Simulation summary

| formula | system | theory | remark | quadrupole coupling C_Q of ¹⁷O [MHz] |
|---|---|---|---|---|
| amorphous InGaZnO4 | O atom (bonded to 2 In and 1 Zn; to 3 In and 1 Zn without the defect; 1.89 Å from the defect) at interstitial H (charge +1; as a hydroxyl; nearest metals Zn at 2.5 Å, Zn at 2.5 Å, In at 2.6 Å, In at 2.8 Å and In at 3.1 Å) | HSE06 on r2SCAN geometries | such values missed their lab check; a learned potential made the glass; includes a lasting rearrangement of the glass | 4.79 |